With RPBE//rev-vdW-DF2, we obtain for the elementary step SiBr2(CH3)2* + * → SiBr2CH3* + CH3* on Mo(110) (remark: not checked against measurements) a reaction energy with each species adsorbed separately of 0.34 eV.
With rev-vdW-DF2, we obtain for pseudomorphic Hf on clean Ti-terminated TiN(111) (remark: the same calculation in r2SCAN+rVV10 missed its lab check on wetting; the slab's magnetism may be an artefact) a wetting energy per atom for monolayer 1 (relative to unstrained bulk metal, negative if wetting is favorable) of -0.09 eV, a formation energy per atom of monolayer 2 relative to the unstrained bulk metal of 0.13 eV, a formation energy per atom of monolayer 3 relative to the unstrained bulk metal of 0.13 eV, a first-monolayer wetting energy per unit area relative to the bulk metal (negative = wetting) of -0.18 J/m^2 and an Eb per atom at 1 ML vs. free atoms (positive = bound) of 6.57 eV.
Calculations on 4H-Ag with LAK (remark: not checked against measurements) yield an AFS (sum of spin-up and spin-down) of 35.6 Å⁻², a vF (Fermi-surface average) of 15.0 ×10⁵ m/s and a N(EF) of 0.264 states/(eV atom).
Calculations on one impact of a neutral 14.3 eV Xe atom on bare Pt(111) slab (projectile launched 45° from the normal, aimed to miss one top-layer platinum atom by 0.89 Å and another by 1.11 Å, 0 K substrate) with r²SCAN molecular dynamics (remark: not checked against measurements; one trajectory, not a mean) yield an outgoing kinetic energy of the scattered xenon projectile of 6.41 eV, a Xe energy retention on reflection of 44.8 %, an outgoing angle of the reflected xenon atom with respect to the surface normal of 52 ° and a lab-frame scattering angle of reflected Xe w.r.t. its incident direction of 84 °.
With transition-state theory on optB88-vdW//r²SCAN+rVV10 (no better than guessing on published processes), we obtain for the initial uptake of trichloro(cyclopentadienyl)hafnium after the inhibitor bis(dimethylamino)dimethylsilane (100 Pa; a layer with a one-molecule gap in each cell wherever it stays) on bare W(110) versus amorphous SiO2 with 4.1 OH per nm² (precursor at 10 Pa) (remark: r2SCAN+rVV10 missed its lab check on sticking probabilities; first steps on ideal surfaces, not a film's selectivity; one patch of a glass that a learned potential made; the slab has a lower form; this approach missed its lab check on selectivity; uptake on SiO2 may be too high; uptake on W(110) may be too high) a log10 of the W(110)/SiO2 uptake rate ratio at 150 °C of 2.1, a log10 of the W(110)/SiO2 uptake rate ratio at 250 °C of 2.7 and a log10 of the W(110)/SiO2 uptake rate ratio at 350 °C of 3.0.
With DFT (LDA), we obtain for polar orthorhombic (Pca21) Hf0.5Zr0.5O2 with Ce on 6.25% of the cation sites (clamped to the polar phase's (001) plane at +1% biaxial strain, in its own lowest orientation, one quasi-random Hf15Zr15Ce2O64 cell) (remark: not checked against measurements) a theoretical Eg (counting any defect levels) of 2.1 eV.
Calculations on the gas-phase reaction S(OEt)2 → S(OH)(OEt) + C2H4 with ωB97M-V in PySCF (remark: not checked against measurements) yield a ΔH‡_298K for a single step of 245.8 kJ/mol.
With hybrid DFT (HSE06), we obtain for the Sn–vacancy pair in diamond cubic Si (q = 0, S = 1, approximate D3d symmetry) (remark: such values missed their lab check; the ground state is unsure; not corrected for spin contamination) a DSS of 272 MHz and a magnitude of the spin-spin contribution to the fine-structure parameter E of 0.00 MHz.
With r²SCAN+rVV10//rev-vdW-DF2, we obtain for the reaction N(CH3)2* + O* → CH3NCH2* + OH* on Cu(111) (remark: not checked against measurements) a reaction energy with each species adsorbed separately of -0.31 eV.
Calculations on Mn_4 cluster on the clean AlN(10-10) surface (most stable isomer lying flat on the surface) with r²SCAN+rVV10 (remark: its magnetic state differs between methods; the flat form isn't level) yield a d_min(Mn-Mn) in the cluster of 2.59 Å, a nearest-neighbour distance to surface N of 1.99 Å, a net Bader charge of the cluster of 1.02 e, a μ_spin(cluster), Hirshfeld of 9.8 μ_B and a cluster/support interaction energy with the isolated cluster kept at its adsorbed geometry (positive for attraction) of 7.82 eV.
Calculations on a Na substitutional on Hf in monoclinic HfO2 in P2_1/c (total magnetic moment 2 μB for q = +1 and 1 μB for q = 0) with HISS (remark: the same atoms are lower as another defect) yield a configuration coordinate displacement ΔQ for the +1/0 transition of 4.99 amu^½ Å and a maximum atomic displacement between charge states +1 and 0 of 0.60 Å.
Calculations on the ligand transfer F* + AlCl(CH3)2 → CH3* + AlFCl(CH3), which hands CH3 to a top Hf atom (originally bonded to 6 F) on amorphous HfOF2 (a-HfOF2) (1.39 nm^2 surface supercell) with HSE06-D3(BJ)//r²SCAN+rVV10 (remark: not checked against measurements; one site of one small amorphous model) yield a ΔE_ads before reaction (negative if bound) of -2.01 eV, a reaction energy at infinite separation of both reactants and products of 0.39 eV, an energy of the adsorbed product state with respect to the separated reactants of -2.06 eV and a ΔE_des of the gaseous product of 2.45 eV.
Calculations on Na occupying an interstitial site at the (11-20)-plane prismatic SF in GaN in P6_3mc (fault vector 1/2[1-101], defect charge q = +1) with DFT (r2SCAN) yield a QTAIM charge of Na at the energetically most favorable site in the fault of 0.82 e, a nearest-neighbor distance of Na at the most stable fault site of 2.28 Å, a Bader charge of Na far from the fault of 0.79 e and a shortest interatomic distance to Na at a site far from the fault of 2.134 Å.
With r²SCAN ΔSCF on r²SCAN+rVV10 geometries, we obtain for a Ti atom (in I2Ti; bonded to 2 I, and to 4 Ir of the surface) of reacted TiI4 (split into I2Ti (on Ir) and 2 × I (on Ir)) on clean (111) surface of iridium (θ = 0.98 nm⁻²) (remark: not checked against measurements; other products may be lower; less sure for a transition metal in a compound) a core-level Ti 2p3/2 binding-energy shift (relative to Ti bonded to 4 I in gaseous titanium tetraiodide, after adding the adsorbate-free surface's work function) of -3.16 eV, an initial-state part of the Ti 2p3/2 shift (relative to Ti bonded to 4 I in gaseous titanium tetraiodide, after adding the adsorbate-free surface's work function) of -0.76 eV and a final-state (screening) part of the Ti 2p3/2 shift (relative to Ti bonded to 4 I in gaseous titanium tetraiodide, after adding the adsorbate-free surface's work function) of -2.40 eV.
With rev-vdW-DF2, we obtain for the reaction Ta(N(CH3)2)5(g) + 2 SiH4(g) → TaSi2(s) + 5 HCN(g) + 9 H2(g) + 5 CH3(g) (remark: this method missed its lab check, putting depositions too far uphill) a reaction energy from total electronic energies of 18.05 eV, a reaction free energy at 200 °C with each gas at 1 bar of 4.77 eV, a reaction free energy at 300 °C with each gas at 1 bar of 2.48 eV and a reaction free energy at 400 °C with each gas at 1 bar of 0.16 eV.
With rev-vdW-DF2, we obtain for cyclo[C(CHCH)CHCHCHCH]* + * → cyclo[C(CHC)CHCHCHCH]* + H* over Co(0001) a breaking C-H bond distance at the TS of 1.67 Å, a magnitude of the imaginary frequency at the transition state in the rigid-slab approximation of 747 cm⁻¹, a q_ads(TS), net Bader charge of -0.99 e and a ZPE correction to the forward barrier of -0.12 eV.